1. pristine Si(100) in the p(2×2) asymmetric-dimer structure, band of the C-H stretch of CH3 bonded to N (one mode per cell) at the reacting site after the step Hf(NEtMe)4 → Hf(NEtMe)3* + NEtMe*, cell area 1.2 nm²: PBEsol (remark: the product may have lower forms) bond length averaged over the stretching bonds 1.109 Å
2. hydroxylated α-cristobalite SiO2(101) (single silanols, 4.9 OH/nm²), band of the Hf-Cl stretch of Cl bonded to Hf (2 modes per cell) at the reacting site after the step O-HfCl3* + H2S → O-HfCl2(SH)* + HCl (earlier: HfCl4 binds at O-H and loses Cl as HCl), cell area 1.6 nm²: PBEsol (remark: the product may have lower forms) bond length averaged over the stretching bonds 2.341 Å